{"formula": "hexagonal CCrTiZr", "sg": "P6̄m2, No. 187", "case": "fixed ZrTiMoC cell", "xc": "PBEsol", "net moment [μB per atom]": 0.57}
{"formula": "LiAgP2S6", "sg": "C2", "xc": "PBEsol", "volume [Å³ per atom]": 20.2}
{"formula": "rhombohedral ClCu₃S₃Te", "sg": "R3m, No. 160", "xc": "PBE", "remark": "doubtful", "hole mass (harmonic mean over directions) [m_e]": 0.963}
{"formula": "Ge-III", "case": "+0.75% strain applied along the [110] axis", "xc": "HSE06", "remark": "doubtful: the step to a band edge, which was taken from another method's bands, may not hold here", "theoretical band gap [eV]": 0.68}
{"formula": "orthorhombic GeO₄Si", "sg": "C222₁, No. 20", "case": "+1% strain applied along the [001] axis", "xc": "PET-OMat-S (machine-learned potential)", "energy relative to the unstrained cell [meV/atom]": 0.177, "uniaxial stress, positive in tension [GPa]": 0.391}
{"formula": "CoAl", "sg": "P2/m", "xc": "PBE", "density of states within about 0.2 eV of the Fermi level [states/eV per atom]": 0.664, "spin polarisation near the Fermi level [%]": -18.87, "largest spin moment on one atom [μB]": 0.744}
{"formula": "WS3", "sg": "Cmce", "xc": "HSE06", "theoretical band gap [eV]": 1.52}
{"formula": "AgLiTe", "sg": "Pnma", "xc": "PBEsol", "theoretical smallest direct gap [eV]": 0.540}
{"formula": "cubic AgCu₂Ga", "sg": "F4̄3m, No. 216", "xc": "PBE", "energy of formation [eV per atom]": 0.01}
{"formula": "orthorhombic Fe₅Ni", "sg": "Cmmm, No. 65", "case": "(001) in-plane biaxial strain of +0.75%", "xc": "PBE", "longest distance from Ni to its first shell of neighbours [Å]": 2.501, "strain normal to the (001) plane [%]": -0.589}
{"formula": "Ta2WC3", "sg": "C2/m", "xc": "PBEsol", "shortest distance from W to its first shell of neighbours [Å]": 2.190, "longest distance from W to its first shell of neighbours [Å]": 2.196}
{"formula": "PtSe₄Sn", "case": "2D form", "xc": "PBEsol", "ionization potential [eV]": 5.45}